Simulation summary

* the gas-phase abstraction WF6 + SiH3 → WF5 + SiH3F: ωB97X-D3(BJ) W–F bond distance (reacting bond, first reactant) 1.84 Å, Mayer bond order (MBO) of the reactive W–F bond in the first reactant 1.09, W partial charge in the first reactant (Hirshfeld scheme) 0.99 e
* amorphous phase of In-Ga-Zn-O with 1:1:2 cation stoichiometry, O atom (neighbours Ga at 1.87 Å (which has 4 O), Zn at 1.94 Å (4 O), In at 2.07 Å (3 O); 3.43 Å from the defect) at an O vacancy (charge +1; the missing O was bonded to 1 In, 1 Ga and 2 Zn; nearest metals In at 1.6 Å, Zn at 2.3 Å, Zn at 2.5 Å, Ga at 2.7 Å and Zn at 3.5 Å): HSE06 on r2SCAN geometries (remark: a learned potential made the glass; this form is never the stable one in HSE06) s-channel spin population in the atom's projector augmented-wave sphere 0.004 electrons, α minus β p-electron population in the atom's PAW sphere 0.062 electrons
* HCl-dosed SiO₂ (0001) surface (α-quartz, initially 9.7 geminal Si-OH per nm²) after adsorption of 2.8 HCl per nm², 1.44 nm² cell: r2SCAN+rVV10 number of cleaved back bonds in the supercell 0.0
* solid Ni(C12H28NP2Se)2 (C12H28NP2Se has SMILES CC(C)P(N=P([Se-])(C(C)C)C(C)C)C(C)C), molecular crystal, space group P21/c, 2 formula units per primitive cell: r2SCAN-D4//rev-vdW-DF2 (remark: the same calculation in rev-vdW-DF2 missed its lab check on differences between like compounds; melting and decomposition are ignored; this method overstates metal-organics' vapor pressures, on average over tenfold) decimal logarithm of the saturated vapour pressure in Pa at 25 °C -10.2, decimal logarithm of the saturated vapour pressure in Pa at 275 °C 3.4, decimal logarithm of the saturated vapour pressure in Pa at 325 °C 4.7, decimal logarithm of the saturated vapour pressure in Pa at 375 °C 5.8, solid–vapour equilibrium temperature at 1 Torr 508 K
* Cu [Fm3̄m, no. 225], Cu-site P at the (111) ISF: RPBE on r2SCAN geometries (remark: not checked against measurements) ΔE_seg (site adjacent to the fault plane, nearest position, negative = segregation favored) -0.101 eV
* Ge(111):H with a single H on every topmost Ge atom, surface Ge atom (bonded to 4 Ge; 0.8 Å below the surface's top heavy atom; one of 9 alike): r2SCAN on r2SCAN+rVV10 geometries Ge Bader charge (ground state) 0.00 e, final-state Bader charge of Ge, including the core-hole charge -0.36 e
* Ni adatom on Ni(1 ML)/Co(0001), pseudomorphic: RPBE (remark: not checked against measurements; the added element's arrangement is assumed) hopping barrier along the easiest diffusion direction 0.092 eV
* OH-terminated m-HfO₂(1̄11) (terminal OH: 2.3 nm⁻², bridging OH: 2.3 nm⁻²), surface O atom (bonded to H and 2 Hf, and to Mo of the adsorbate; donating an H bond to O; 0.5 Å below the adsorbate-free surface's top heavy atom) beside the adsorbed product of the step Mo(CO)6 → Mo(CO)5* + CO, coverage 0.76 per nm²: HSE06 ΔSCF on r2SCAN+rVV10 geometries (remark: its lab check passed, but had no case like this; the product may have lower forms) O 1s XPS peak position on a binding-energy scale zeroed at the adsorbate-free surface's vacuum level and calibrated with one measured line 536.50 eV, O 1s CLS relative to the substrate component 1.31 eV
* wurtzite-type GaN with calcium substituted on 12.5% and silicon on 12.5% of the cation sites, stress-free, one quasi-random Ga36Ca6Si6N48 cell, lowest unconstrained path found for polarization reversal in 48 formula units: r2SCAN+rVV10 (remark: not checked against measurements) ferroelectric switching barrier 89.3 meV per formula unit
* amorphous InGaZnO₄ generated with a cooling rate of 3 K/ps, In atom (bonded to 4 O; to 5 O without the defect; 2.42 Å from the defect) at an O vacancy (charge 0; the missing O was bonded to 1 In, 1 Ga and 2 Zn; nearest metals Zn at 1.7 Å, Ga at 1.8 Å, Zn at 2.3 Å, In at 2.4 Å and Zn at 2.9 Å): DFT (r2SCAN) (remark: not checked against measurements; a learned potential made the glass; with the core hole its sign may differ) In 1s XPS binding energy shift (initial-state approximation) referenced to the mean of all In sites in the defect-free film 0.44 eV, In 1s binding energy shift in the initial-state approximation, relative to the same atom without the defect 0.67 eV
* *COOH → *COH + *O over Ru(101̄1): r2SCAN+rVV10//rev-vdW-DF2 (remark: not checked against measurements) energy of reaction with all species adsorbed separately -1.06 eV
* interstitial Sn in amorphous Al₂O₃, charge +2, Fermi level at mid-gap, mean over cells' lowest sites: HSE06 on r2SCAN geometries (remark: not checked against measurements; a learned potential made the glass) E_sol (ref. free Sn atom) -2.22 eV
* Ge1 Sc1 [Cmcm, no. 63], (011) top surface, current in that plane and perpendicular to [100], single crystal with fully diffuse surfaces: r2SCAN + a Boltzmann size-effect model (remark: not checked against measurements; its bulk resistivity comes from a calculation that missed its lab check) resistivity at 295 K for a film thickness of 5 nm 74.8 μΩ·cm, resistivity at 295 K for a film thickness of 10 nm 51.7 μΩ·cm, resistivity at 295 K for a film thickness of 20 nm 40.3 μΩ·cm
* isolated Cr⁰–Co⁰ atom pair, lowest electronic state found, relative to the separate atoms: scalar-relativistic LDA (remark: not checked against measurements) two-body interaction energy at 0.5 Å separation 1085.5 eV, two-body interaction energy at 0.6 Å separation 547.0 eV, two-body interaction energy at 0.7 Å separation 293.5 eV, two-body interaction energy at 0.8 Å separation 165.6 eV, two-body interaction energy at 0.9 Å separation 94.68 eV, two-body interaction energy at 1 Å separation 52.90 eV
* 3C-SiC [F-43m], Fe on Si's site, neutral: DFT (r2SCAN) Fe off-centering distance d_off 0.00 Å
* the gas-phase dissociation BH3(NMe3) → BH3 + NMe3: r2SCAN-D4//ωB97X-D3(BJ) (remark: not checked against measurements) bond dissociation energy (BDE) at 0 K 1.57 eV